DFT results

Crystal  Symmetry  Case  Method  Remark  Result
Ni5Cu3In4  P2/m  Al substituting for In (next to 3 Cu and 7 Ni), 1 in 8  PBEsol  -  ΔE_sub -1.10 eV
Ga₃In₂As₄Sb  I4̄m2  -  PBEsol  -  elastic stiffness constant C44 36.48 GPa; ν_VRH 0.283; calculated Vickers hardness (empirical relation) 4.504 GPa; longitudinal acoustic velocity (polycrystalline average) 4.233 km/s; polycrystalline shear wave velocity 2.329 km/s; Debye temperature Θ_D from the average sound velocity 260.9 K
Fe₂BaSi₂(101) slab  I4/mmm  7.6 Å film  r²SCAN  -  average distance from each atom to its closest neighbor 2.509 Å; extent of the slab's atomic coordinates along the surface normal 5.727 Å; min. internuclear distance 2.289 Å
CaSrO₂  P4/mmm  substitutional nitrogen on the oxygen site (next to 2 Ca and 4 Sr), 1 in 16  HSE06  doubtful: the run may have ended in a false, metastable or unconverged electronic or spin state  calculated maximum bandgap in the neighbourhood of the Fermi energy 2.848 eV; calculated energy gap between occupied and unoccupied states 0.000 eV
laitakarite (Bi₄Se₃)  -  substitutional tungsten on the bismuth site (3-fold site), 1 in 16  LDA  doubtful: the moment doesn't fit the electron count, so bands are partly filled on this k-mesh  total spin moment per cell 2.424 μB; largest atomic spin magnetic moment 1.737 μB
Mg8LaSb6  R-3  (11-20) surface, 8.1 Å film  SCAN+rVV10  doubtful: it includes the strain energy of another functional's geometry  surface energy σ 0.81 J/m2
Ge₄SSe₃  Cmc2₁  -  HSE06  -  electron effective mass m* 0.24 mₑ
zinc sulfide (ZnS)  P3m1  substitutional tin on the sulfur site (site 8 of 8), 12.5% Sn  r²SCAN  -  a-axis length 3.789 Å; c-axis lattice parameter 26.19 Å; average nearest-neighbor distance at the 4-coordinate dopant site 2.710 Å; change in cell volume per atom 3.988 %
NiGe  -  (10-10) film, about 10 Å thick  LDA  -  work function 4.70 eV
Co₂TaB₄(001) slab  Immm  12.4 Å film  r2SCAN+rVV10  -  surface energy σ 3.14 J/m2
Mg2CdZnO4  I-42m  (100) surface, 4.7 Å film  PBEsol  -  ionization potential 5.91 eV
BeCN2  I-4m2  (100) surface, 5.9 Å film  WC  doubtful: it includes the strain energy of another functional's geometry  surface energy σ 0.49 J/m2